Computed values

1. tetragonal Ir2UGe2 (I4/mmm, tetragonal), +1% biaxial strain in the (001) plane: PBEsol (remark: not the ground state; without LO-TO splitting) top zone-centre optical mode 300 1/cm